Calculated properties

| formula | space group | theory | computed band gap [eV] |
|---|---|---|---|
| WNbMo6 | Amm2 | HSE06 hybrid DFT | 0.0 |